DFT results

## dissociation of adsorbed Mo(C2H5) into Mo* and C2H5* on Mo(110)
r2SCAN+rVV10//rev-vdW-DF2 results
remark: this method puts whole depositions too far uphill
reaction energy (each species adsorbed separately): -0.41 eV

## Al,Ge-codoped polar orthorhombic (Pca2_1) Hf0.5Zr0.5O2 with Al on 12.5% and Ge on 6.25% of the cation sites and compensating vacancies on 3.12% of the O sites, zero stress, single Hf13Zr13Al4Ge2O62 SQS cell, homogeneous polarization switching with polar and spacer layers interchanged
PBEsol results
remark: not checked against measurements; the polar phase is strongly distorted
energy of the reversed state relative to the start, with the dopants left in place: -20.6 meV per formula unit
spontaneous polarization (half the charge switched along c): 35.8 μC/cm²

## AlMe2Cl adsorbed on β-Si3N4(0001) with 6.0 NH2 and 6.0 NH per nm², molecularly adsorbed at 0.67 per nm²
rev-vdW-DF2//r2SCAN+rVV10 results
remark: not checked against measurements
adsorption energy (against half a free [AlMe2Cl]2 molecule): -0.96 eV

## anosovite-type tritantalum pentanitride, interstitial Ru
r2SCAN with HSE06 band edges results
remark: a lower state may be missing; less sure for a partly filled d or f shell; a charge may not be stable; an unsure finite-size correction
transition level above valence band (+6/+5): 0.01 eV
transition level below conduction band (+6/+5): 2.26 eV
transition level above valence band (+5/+4): 0.28 eV
transition level below conduction band (+5/+4): 1.99 eV

## (2,4-dimethylpentadienyl)(ethylcyclopentadienyl)ruthenium adsorbed on W(110), with half a layer of O in threefold hollows (2×1), molecularly adsorbed at 0.88 per nm²
vdW-DF2 results
remark: not checked against measurements
adsorption energy (negative if bound): -0.89 eV

## SiC (carborundum) (space group P63mc, hexagonal), Si vacancy at the Si-core 90° Shockley partial in the basal plane, 4H polytype, Burgers vector 1/3⟨1-100⟩, line along ⟨11-20⟩, glide plane (0001), core structure: glide set, with the double-period reconstruction, one defect per 12.3 Å of line
r²SCAN results
remark: this method missed its lab check in Si; a neighbour fills the vacancy at the core or in the bulk
binding energy to the dislocation (positive if they attract, Fermi level 0.48 eV above the valence band): 3.32 eV
binding energy to the dislocation (positive if they attract, Fermi level 2.4 eV above the valence band): 3.42 eV

## shorted metal-ferroelectric-metal structure of Pca2_1 Hf0.5Zr0.5O2(001) with Mo(110) as top and bottom electrodes, 8 cation planes thick, ordered alloy, bcc Mo strained to fit the film, abrupt single-domain model, polarization counted from cubic fluorite, with 1/2 F added for each outermost cation at its top interface, polarized away from the top interface, planes counted from the interface that the polarization points away from
r2SCAN+rVV10 results
remark: not checked against measurements
density of states at the Fermi level in cation plane 1: 0.058 per eV per cation
density of states at the Fermi level in cation plane 2: 0.0030 per eV per cation
density of states at the Fermi level in cation plane 3: 0.00019 per eV per cation
density of states at the Fermi level in cation plane 4: 1.8e-05 per eV per cation
density of states at the Fermi level in cation plane 5: 4.2e-05 per eV per cation
density of states at the Fermi level in cation plane 6: 0.00068 per eV per cation

## theta-Al2O3 (space group C2/m), vacancy of Al, charge +2, spin 3/2, on the Al site with 4 O at a mean 1.77 Å, about C1 symmetry, nucleus: O with 1 O at 1.32 Å and 1 Al at 2.16 Å, 6.36 Å from the atom with the most spin
HSE06 results
remark: a lower, rearranged state exists; the state is in doubt; the ground state is unsure
isotropic ¹⁷O hyperfine coupling a: -18.9 MHz
axial ¹⁷O hyperfine coupling b (A∥ = a + 2b): -36.1 MHz
quadrupole coupling eQVzz/h of ¹⁷O: 17.2 MHz
field-gradient asymmetry η: 0.70
net spin on the atom (in its Voronoi cell): 0.633 electrons
net s spin on the atom (in its PAW sphere): 0.011 electrons

## a free-standing (001) film of 6 cation layers cut from polar orthorhombic (Pca21) Hf0.5Zr0.5O2, polar axis c, Hf and Zr in alternate planes, with 1 × (O replaced by N on the positive face and O replaced by F on the negative face) per 26 Å² cell
r2SCAN+rVV10 results
remark: not checked against measurements
mean bond length in cation layer 1 (counted from the polarization's positive face): 2.068 Å
mean bond length in cation layer 2 (counted from the polarization's positive face): 2.135 Å
mean bond length in cation layer 3 (counted from the polarization's positive face): 2.141 Å
mean bond length in cation layer 4 (counted from the polarization's positive face): 2.141 Å
mean bond length in cation layer 5 (counted from the polarization's positive face): 2.141 Å
mean bond length in cation layer 6 (counted from the polarization's positive face): 2.095 Å

## pristine platinum (111) surface, one impact of a neutral 6.8 eV Xe atom, incidence angle 45° from the surface normal, impact parameters 1.31 and 1.61 Å to two top-layer Pt atoms, slab at 0 K, depth measured from the topmost host atom, positive inward
r2SCAN molecular dynamics results
remark: one trajectory, not a mean
kinetic energy of the projectile (at 1.3 fs): 6.87 eV
kinetic energy of the projectile (at 24 fs): 6.90 eV
kinetic energy of the projectile (at 44.4 fs): 6.92 eV
kinetic energy of the projectile (at 64.8 fs): 6.79 eV
kinetic energy of the projectile (at 85.7 fs): 6.13 eV
kinetic energy of the projectile (at 108.4 fs): 4.77 eV

## Pca2₁ HfO2 with 3.12% Mg on cation sites, compensated by vacancies on 1.56% of O sites, polar-phase (001) in-plane lattice, ε∥ = -2%, this phase in its lowest-energy epitaxial orientation, single quasirandom Hf31MgO63 supercell
PBEsol results
remark: not checked against measurements
energy relative to the polar Pca21 film: -24.4 meV per formula unit

## amorphous InGaZnO4 (a-InGaZnO4), O atom (bonded to 2 In and 1 Zn; 2.77 Å from the defect) at interstitial H (charge -1; as H on metal; nearest metals Zn at 1.7 Å, Zn at 1.7 Å, In at 2.6 Å, Ga at 3.3 Å and Zn at 3.3 Å)
HSE06 on r2SCAN geometries results
remark: such values missed their lab check; a learned potential made the glass; usually not the lowest form at this charge
quadrupole coupling C_Q of ¹⁷O: 5.22 MHz

## gaseous MoCl2⁺, quartet, cation of: molybdenum dichloride
ωB97X-D3(BJ) results
zero-point energy: 0.066 eV

## gaseous 2-butyne, C atom (bonded to 2 C; one of 2 alike), in the isolated-molecule limit
r2SCAN+rVV10 results
shortest bond length C-C: 1.20 Å
longest bond length C-C: 1.45 Å

## monoclinic hafnium dioxide, Os on the Hf site, ground-state structure at each charge state q
HSE06 results
remark: not checked against measurements
relaxation volume (charge +1, Fermi level at the valence band top): -1.7 Å³
relaxation volume (charge +1, Fermi level at the conduction band bottom): -1.6 Å³

## SiBrCH3 adsorbed on Si-terminated hexagonal MoSi2(10-11)
rev-vdW-DF2 results
remark: some starts fell apart, so it may be short-lived
net Bader charge on the adsorbate: -0.03 e
work function change on adsorption (one adsorbate per 1.07 nm²): -0.17 eV
highest harmonic wavenumber of the adsorbate: 3032 cm-1